Ti/C co-substituted wurtzite AlN (2.08% of cation sites Ti, 2.08% of anion sites C), no applied stress, one SQS realization with cell contents Al₄₇TiCN₄₇ by DFT (r2SCAN) (remark: the same calculation in r2SCAN+rVV10 missed its lab check) -> ε∞,⊥ 4.28, high-frequency dielectric constant parallel to the c axis 4.55
wurtzite AlN with B on 16.7% of the cation sites and Gd on 16.7% of the cation sites, stress-free, one quasi-random Al32B8Gd8N48 cell by hybrid DFT (HSE06) (remark: the same calculation in r2SCAN+rVV10 missed its lab check) -> ε∞,⊥ 4.83, high-frequency dielectric constant parallel to the c axis 4.91
wurtzite AlN with 8.33% Mg and 4.17% V on the cation sublattice, no applied stress, one SQS realization with cell contents Al₄₂Mg₄V₂N₄₈ by DFT (r2SCAN) (remark: the same calculation in r2SCAN+rVV10 missed its lab check) -> ε∞,⊥ 4.50, high-frequency dielectric constant parallel to the c axis 4.73
wurtzite GaN with 12.5% Zn and 12.5% Zr on the cation sublattice, no applied stress, one SQS realization with cell contents Ga₃₆Zn₆Zr₆N₄₈ by DFT-PBEsol (remark: the same calculation in r2SCAN+rVV10 missed its lab check) -> ε∞,⊥ 6.50, high-frequency dielectric constant parallel to the c axis 6.79
wurtzite Al0.67Sc0.33N with Ca on 4.17% of the cation sites and O on 4.17% of the anion sites, stress-free, one quasi-random Al30Sc16Ca2N46O2 cell by hybrid DFT (HSE06) (remark: the same calculation in r2SCAN+rVV10 missed its lab check) -> ε∞,⊥ 4.72, high-frequency dielectric constant parallel to the c axis 4.92
wurtzite Al0.67Sc0.33N with Zn on 8.33% of the cation sites and O on 8.33% of the anion sites, stress-free, one quasi-random Al28Sc16Zn4N44O4 cell by hybrid DFT (HSE06) (remark: the same calculation in r2SCAN+rVV10 missed its lab check) -> ε∞,⊥ 4.72, high-frequency dielectric constant parallel to the c axis 4.97
wurtzite-type Al₀.₈₃Sc₀.₁₇N with lutetium substituted on 4.17% of the cation sites, no applied stress, one SQS realization with cell contents Al₃₈Sc₈Lu₂N₄₈ by DFT (LDA) (remark: the same calculation in r2SCAN+rVV10 missed its lab check) -> ε∞,⊥ 5.06, high-frequency dielectric constant parallel to the c axis 5.28
wurtzite-type AlN with erbium substituted on 33.3% of the cation sites, no applied stress, one SQS realization with cell contents Al₃₂Er₁₆N₄₈ by hybrid DFT (HSE06) (remark: the same calculation in r2SCAN+rVV10 missed its lab check) -> ε∞,⊥ 4.90, high-frequency dielectric constant parallel to the c axis 5.03
wz-Al₀.₆₇Sc₀.₃₃N with Ge and compensating vacancies on 6.25% and 2.08% of the cation lattice sites, respectively, no applied stress, one SQS realization with cell contents Al₂₈Sc₁₆Ge₃N₄₈ by hybrid DFT (HSE06) (remark: the same calculation in r2SCAN+rVV10 missed its lab check) -> ε∞,⊥ 4.81, high-frequency dielectric constant parallel to the c axis 4.99
wurtzite-type Al₀.₇₅Sc₀.₂₅N with yttrium substituted on 8.33% of the cation sites, (0001)-oriented film at +3% biaxial strain, single Al₃₂Sc₁₂Y₄N₄₈ special quasirandom structure by DFT (LDA) (remark: the same calculation in r2SCAN+rVV10 missed its lab check) -> ε∞,⊥ 5.51, high-frequency dielectric constant parallel to the c axis 5.85
wurtzite-type GaN with boron substituted on 4.17% of the cation sites, no applied stress, one SQS realization with cell contents Ga₄₆B₂N₄₈ by DFT (r2SCAN) (remark: the same calculation in r2SCAN+rVV10 missed its lab check) -> ε∞,⊥ 5.37, high-frequency dielectric constant parallel to the c axis 5.54
wurtzite GaN with 4.17% Mg and 4.17% Sn on the cation sublattice, no applied stress, one SQS realization with cell contents Ga₄₄Mg₂Sn₂N₄₈ by DFT (LDA) (remark: the same calculation in r2SCAN+rVV10 missed its lab check) -> ε∞,⊥ 5.74, high-frequency dielectric constant parallel to the c axis 5.92